Computed values

Q: What does HSE06 give for oxygen-site sulfur paired with an oxygen-site vacancy in wurtzite zinc oxide (P6_3mc) (spin magnetic moments of 1 and 0 μB in charge states +1 and 0, respectively) (remark: one charge is never the lowest (negative U); such energies were too low in their lab check)?
A: The vertical photoluminescence energy for electron capture at charge +1 is 0.09 eV, the vertical photoionisation energy for electron release from charge state 0 is 2.15 eV, the vertical emission energy for recombination of a valence band hole with the defect in charge state 0 is 0.40 eV and the vertical optical transition energy for hole ionization at q = +1 is 2.45 eV.

Task: estimate the GGA-PBEsol result for the band of the antisymmetric N-H stretch of NH2 bonded to Si (2 modes per cell) at the reacting site after the step N-H* + HfCl4 → N-HfCl3* + HCl on SiO2(101) (α-cristobalite, 4.9 NH2/nm²) (lateral cell size 1.6 nm²) (remark: not checked against measurements; one of several forms of this termination; the product may have lower forms; rough, from few k-points).
Answer: in-plane infrared intensity I_x + I_y per cell 120 km/mol